The reaction O-H* + Ru(EtCp)2 → O-Ru(EtCp)* + EtCpH (Ru(EtCp)2 = bis(ethylcyclopentadienyl)ruthenium) at a full inhibitor layer of dichlorodimethylsilane (bound by SiMe2Cl2 + H* → SiC2H6Cl* + HCl; 2.8 per nm²), less one molecule per cell, on a-SiO₂ with a surface OH coverage of 4.1 per nm² (1.45 nm² supercell, gas pressure 10 Pa) was studied in transition-state theory on HSE06-D3(BJ)//r²SCAN+rVV10 (remark: not checked against measurements; one patch of a glass that a learned potential made; the slab has a lower form; with estimated vibrations), where its log10 of net reaction events per site per second at 150 °C, disregarding competing reactions equals -26.4, its log10 of net reaction events per site per second at 250 °C, disregarding competing reactions equals -22.0 and its log10 of net reaction events per site per second at 350 °C, disregarding competing reactions equals -19.0. Within transition-state theory on r²SCAN+rVV10, the reaction Et2S → C2H5S* + C2H5* (Et2S = diethyl sulfide) on clean Ru(0001) (1.01 nm² supercell, gas pressure 10 Pa) (remark: this method missed its lab check on sticking probabilities; a lower path may exist; with estimated vibrations) is found to have a log10 of net reaction events per site per second at 150 °C, disregarding competing reactions of 3.7, a log10 of net reaction events per site per second at 250 °C, disregarding competing reactions of 4.4, a log10 of net reaction events per site per second at 350 °C, disregarding competing reactions of 4.3 and a log10 of net reaction events per site per second at 450 °C, disregarding competing reactions of 4.2.